Calculated properties

BaNb2V2O11 (space group R-3m, rhombohedral) by hybrid DFT (HSE06) → calculated band gap 3.58 eV
Gd2O2(CO3) (space group Cmcm) by DFT (r2SCAN) → shear modulus 54 GPa, Young's modulus 142 GPa
SrAgGe2 (space group Pnma), neutral Ag vacancy by DFT (r2SCAN) → change of the net moment by a vacancy 0.00 μB
Fe2CoSn (space group F-43m, cubic) by DFT (r2SCAN) → shear modulus 60 GPa, Young's modulus 159 GPa